Compound & Space group & Case & Method & Result \\
\hline
monoclinic Fe₂Ni₃Pd₂ & C2/m & - & r²SCAN & average Bader volume per Fe atom 10.7 Å3; average Bader volume per Ni atom 11.4 Å3; average Bader volume per Pd atom 15.5 Å3 \\
monoclinic Sr₂Ir₂InSn₃ & Cm & - & r²SCAN & compression modulus 68 GPa \\
orthorhombic Sc₆In₅Sn & Immm & 119Sn nuclear gamma resonance (NGR) spectrum & r²SCAN & Sn IS vs. CaSnO₃ or SnO₂ 1.82 mm/s; Sn quadrupole splitting 1.32 mm/s; zz component of the Sn electric-field-gradient tensor in its principal axis system -15.9 ×10²¹ V/m²; asymmetry parameter of the electric field gradient at Sn 0.04 \\
hexagonal ScIr₄B & P6/mmm & - & r²SCAN & 400–700 nm absorption cross section per volume of a sphere in water in the small-particle limit 12 μm²/μm³; 700–1350 nm absorption cross section per volume of a sphere in water in the small-particle limit 3.1 μm²/μm³ \\
monoclinic PaSn₂Br₈ & C2/m & - & r²SCAN+rVV10 & hull distance 60 meV atom⁻¹; cohesive energy 3.49 eV/atom; volumetric mass density 4.75 g/cm^3; formation energy E_f calculated with spin–orbit coupling (SOC) -1.154 eV/atom \\
monoclinic CaBeOsO₅ & C2/c & - & r²SCAN & average Bader volume per Ca atom 11.8 Å3; average Bader volume per Be atom 1.4 Å3; average Bader volume per Os atom 9.8 Å3; average Bader volume per O atom 13.2 Å3 \\
orthorhombic Bi₂Ga₂Cr₂O₉ & Pbam & - & r²SCAN+U & me* (DOS) 0.69 m_e; 300 K effective density of conduction-band states NC 1.4e+19 cm⁻³; spacing of the two lowest conduction bands in the spin channel of the CBM 0.51 eV; hole eff. mass 3.5 m_e; hole density-of-states effective mass 5.9 m_e; effective DOS Nv (T = 300 K) 3.6e+20 cm⁻³ \\
orthorhombic La₇C₂Bi₃ & Cmmm & - & r²SCAN+rVV10 & ε2^inter(0.5 eV) 49; ε2^inter(0.75 eV) 26; ε2^inter(1 eV) 13; ε2^inter(1.25 eV) 12; ε2^inter(1.5 eV) 10; ε2^inter(2 eV) 12 \\
monoclinic RbKGe₂Br₆ & C2/c & - & r²SCAN+rVV10 & average Bader charge of Rb 0.87 e; average Bader charge of K 0.87 e; average Bader charge of Ge 0.95 e; average Bader charge of Br -0.61 e \\
Ni7Ge4 & P-6m2 & - & r²SCAN & shear modulus 54.8 GPa; Young's modulus 149 GPa; Poisson's ratio 0.36; volumetric mass density 8.74 g/cm^3; bulk modulus 179 GPa; universal anisotropy 0.75 \\
tetragonal DyMn₂Si₂ & I4/mmm & - & r²SCAN & position of the reflectivity dip 510 nm; reflectance at the local minimum of the reflection spectrum 44 % \\
Ba3Ga2Se6 & C2/c & - & r²SCAN+rVV10 & electron effective mass along [010] 0.54 m_e; effective mass of electrons at an angle of 13° to [101] 0.64 m_e; effective mass of electrons at an angle of 13° to [10−1] 2.2 m_e \\
tetragonal FeCrTeO₆ & P4₂nm & - & HSE & theoretical Eg^dir 2.84 eV; theoretical electronic band gap Eg with SOC included 2.84 eV \\
trigonal Mg₂Zn₆Ga & P-3m1 & - & r²SCAN & CIELAB lightness L* 92; a* -1; CIE 1976 b* coordinate -1; C* value in CIELAB color space 1 \\
monoclinic Sn₂GeS₄ & Cm & - & r²SCAN+rVV10 shifted to the HSE06 gap & theoretical optical absorption onset relative to Eg 0.71 eV; direct-transition absorption onset at α = 10 × 10⁴ cm⁻¹ 2.19 eV; direct absorption coefficient at 589 nm 6.6 per μm; ideal solar cell efficiency for a 0.5 μm thick absorber with direct absorption only 15.6 % \\
Co2Ni2Ir & C2/m & - & r²SCAN & CIELAB lightness L* 84; a* 1; CIE 1976 b* coordinate 1; C* value in CIELAB color space 1 \\